First-principles data

| Compound | Space group | System | Functional | Calculated band gap [eV] |
|---|---|---|---|---|
| Sc4FeAl3 | P4/mmm | - | HSE06 | 0.00 |
| K4NaAt5 | R-3m | (11-20) slab, t_film = 5.0 Å | HSEsol | 3.95 |
| TaNb7N8 | P-6m2 | - | HSE06 | 0.00 |
| Mo3RuGe4 | R3 | - | LAK | 0.00 |
| V5Cr4 | I4/mmm | (100) surface, 8.7 Å film | HSE06 | 0.00 |
| Co2PdSi2 | P4/mbm | (100) slab, t_film = 9.9 Å | r²SCAN+rVV10 | 0.00 |
| SrPd2Si2 | I4/mmm | (100) slab, t_film = 10.7 Å | r²SCAN | 0.00 |
| NiAl4 | I4/mmm | (110) slab, t_film = 7.8 Å | HSE06 | 0.00 |
| Ge2HfTiO6 | R3m | (11-20) slab, t_film = 5.6 Å | HISS | 4.30 |
| Hf2TaAu | P4/mmm | (110) surface, 11.8 Å film | HSE06 | 0.00 |
| FeRhSe2 | P-4m2 | - | PBEsol+DMFT | 0.00 |
| TiAgCuGa | F-43m | - | TM | 0.00 |
| LaIr2In2 | I4/mmm | (100) slab, t_film = 8.6 Å | HSE06 | 0.00 |
| SrAu3Ga2 | P6/mmm | - | r²SCAN | 0.00 |
| TlCdAsBr6 | P312 | - | PBEsol | 2.39 |
| Ga2GeTe | I-42d | (110) slab, t_film = 16.8 Å | HSE06 | 1.12 |